Calculated properties

1. gas-phase exchange Pt(CH3)2(cod) + GeH4 = PtH(CH3)(cod) + GeH3CH3, cod: 1,5-cyclooctadiene: ωB97X-D3(BJ) Pt–C interatomic distance for the bond that reacts in the first reactant 2.06 Å, MBO of the reacting Pt–C bond in reactant 1 0.93, Hirshfeld charge of Pt in the first reactant 0.36 e, second reactant's reacting Ge–H bond length 1.53 Å, Mayer bond order (MBO) of the reactive Ge–H bond in the second reactant 0.96, Hirshfeld charge on Ge in the second reactant 0.24 e